Calculated properties

1. Ba2Y3Si2O8F5 (space group Pba2): G0W0 with spin-orbit coupling calculated band gap 7.9 eV
2. B2N (space group I-4m2): r2SCAN meta-GGA magnetization M 0.0 Bohr magnetons per atom
3. GeAs2Te4 (space group R-3m): r2SCAN+rVV10 (remark: without LO-TO splitting) highest optical phonon frequency at Γ 197 1/cm
4. PdAl2 (space group Fm-3m), wavelength: 633, thickness: 10: DFT (PBE) CIE 1976 colour parameter b* 43, chroma in the L*a*b* color space 43, solar absorption efficiency of a flat surface 21 %, visible light transmittance of a 10 nm thick film 64 %, photon-energy span of the hyperbolic band 0.00 eV
5. Ni3CdBiS2 (space group R-3m), pair: Bi Cd: PET-OMATPES, in a cluster expansion on structures that the potential relaxed and DFT didn't disordering temperature from a cluster expansion fitted to a machine-learning potential 597 K, onset temperature of the fully disordered phase (ML-potential cluster expansion) 3954 K, antisite fraction at 1000 K from an MLIP-based cluster expansion 31 %, ordering energy from an MLIP-based cluster expansion 10 meV per atom
6. Sn2Sb2PoTe4 (space group P-3m1): optB86b-vdW volume per atom 33 Å³/atom
7. PbSnS2 (space group R-3m): HSE06 hybrid DFT calculated band gap 0.2 eV; vs experimental value: PbSnS2 (Pnma): optical gap = 1.05 eV
8. LiTiNb2In2 (space group P4mm): DFT (PBEsol) Allen–Dynes logarithmic average frequency 14.2 meV, defect-free London length λL 61 nm, intrinsic coherence length ξ0 124 nm, relative width of the superconducting gap distribution on the Fermi surface 63 %, λ⟨ω²⟩ 212 meV², thermodynamic critical field Hc at 0 K 33 mT
9. RbYHg4 (space group P6/mmm): r2SCAN meta-GGA volume per atom 30 Å³/atom
10. Ca3Au4Zn2Ga5 (space group Immm): PBEsol, quasi-harmonic to first order mean linear thermal expansivity at 300 K calculated with the PBEsol functional 18.1 ×10⁻⁶ K⁻¹, thermodynamic Gruneisen parameter γth from PBEsol at T = 300 K 1.98, thermal pressure coefficient αK_T at 300 K (PBEsol) 4.24 MPa/K
11. KTlO (space group C2/m): r2SCAN+rVV10 volumetric mass density 6.33 g/cm^3, energy relative to the most stable decomposition products -95 meV per atom, cohesion energy 3.17 eV/atom
12. SrCa8P (space group P-3m1): DFT (PBEsol) magnetization M 0.0 Bohr magnetons per atom
13. ScTi3N4 (space group I4/mmm): r2SCAN meta-GGA E_f -2.0 eV/atom
14. GaSnO(BO3) (space group Pnma): r2SCAN meta-GGA volumetric mass density 5.16 g/cm^3, energy relative to the most stable decomposition products -18 meV per atom, cohesion energy 5.47 eV/atom
15. CsScI3 (space group P63/mmc): r2SCAN+rVV10, from the optical spectrum free-carrier plasma energy 1.74 eV
16. Li2RhSi (space group F-43m): r2SCAN, for the best-conducting or the mean polarisation (remark: above a zero of ε1 at 4.45 eV that is too damped to count) lowest plasmon resonance energy (max-conductivity or avg. polarization) 17.67 eV
17. CuSi4P3 (space group Amm2): r2SCAN meta-GGA volume per atom 18 Å³/atom
18. GePS (space group C2): r2SCAN+rVV10 volumetric mass density 3.24 g/cm^3, energy relative to the most stable decomposition products 9 meV per atom, cohesion energy 3.78 eV/atom
19. LaAu2In2 (space group I4/mmm): r2SCAN meta-GGA E_f -0.7 eV/atom
20. half-Heusler titanium nickel stannide: r2SCAN meta-GGA calculated band gap 0.5 eV
21. HfS2 (space group Fd-3m): r2SCAN meta-GGA magnetization M 0.0 Bohr magnetons per atom
22. MgVPt2 (space group P4/mmm): r2SCAN, from the optical spectrum free-carrier plasma energy 3.66 eV
23. LiSrN2 (space group Amm2): r2SCAN meta-GGA volume per atom 13 Å³/atom
24. red copper oxide (space group Pn-3m): r2SCAN meta-GGA volumetric mass density 6.21 g/cm^3, energy relative to the most stable decomposition products 20 meV per atom, cohesion energy 4.03 eV/atom; vs experimental value: density = 6.1 g/cm³ (Cu2O type, 293 K, X-ray density), cohesive energy = 3.8 eV per atom (heat of atomization of crystalline solid)
25. PtN4Cl4 (space group I4/m): r2SCAN+D4 volumetric mass density 2.86 g/cm^3, energy relative to the most stable decomposition products 157 meV per atom
26. tin triphosphide (space group R-3m): r2SCAN meta-GGA solar absorption efficiency of a flat surface 55 %, localized surface plasmon resonance quality factor −ε1/ε2 at 633 nm 0.00, reflectance at 633 nm 39 %, visible light transmission (VLT) at 10 nm film thickness 32 %, ΔR between polarizations at 633 nm 5 points, median-to-maximum ratio of the plasma frequencies along the three principal axes 0.71
27. BaSn3I8 (space group R-3m): HSE06 hybrid DFT calculated Eg^dir 2.47 eV
28. ThNi4Ge12 (space group Im-3): r2SCAN meta-GGA E_f -0.2 eV/atom
29. ThO2 (space group Fm-3m): HSE06 hybrid DFT calculated band gap 6.1 eV; vs experimental value: band gap = 5.75 eV
30. Zr3Po3Cl14 (space group P1): HSE06+D3 volume per atom 30 Å³/atom
31. Rb2ZrS3 (space group Cmcm): the Bethe-Salpeter equation (on r2SCAN's bands) lowest singlet exciton binding energy from the Bethe–Salpeter equation 0.688 eV, first bright exciton energy above S1 0.000 meV, total oscillator strength of the lowest bright exciton 0.70 per nm³, first bright exciton's oscillator strength in its most strongly absorbed polarisation 2.1 per nm³, E(S1) − E(T1) 89.3 meV
32. RbTlTe3 (space group Imm2): r2SCAN meta-GGA calculated Eg^dir 1.07 eV